Computed values

## MgCdScN (space group P2/m)
HISS results
calculated bandgap: 0.00 eV

## Rh3Tl4 (space group R-3m)
DFT-r2SCAN results
calculated bandgap: 0.00 eV

## La3Zn2Cd4 (space group C2/m)
DFT-PBEsol results
calculated bandgap: 0.00 eV

## V4HfSiN2 (space group P-6m2)
r2SCAN+rVV10 results
calculated bandgap: 0.00 eV

## CaAuBi (space group P63mc)
DFT-HSE06 results
calculated bandgap: 0.00 eV

## CsAgS3 (space group C2/c), -1% (001) biaxial strain
DFT-HSE06 results
calculated bandgap: 2.44 eV

## zincblende indium monophosphide
DFT-HSE06 results
calculated bandgap: 1.40 eV
observed: band gap = 1.34 eV (zinc blende, 300 K)

## ZnSeO4 (space group I41/a), +1.5% uniaxial strain along [100]
TM results
calculated bandgap: 2.31 eV

## SrLaBiZrO6 (space group R3)
DFT-HSE06 results
calculated bandgap: 4.58 eV

## Y3Pd2In3 (space group P-62m), -2.4% (0001) biaxial strain
HSEsol results
calculated bandgap: 0.00 eV

## HfPb (space group Cmcm)
DFT (LDA) results
calculated bandgap: 0.00 eV

## C8H20AsLiO4 (space group C2/c), at 6 GPa
r2SCAN+rVV10 results
calculated bandgap: 0.37 eV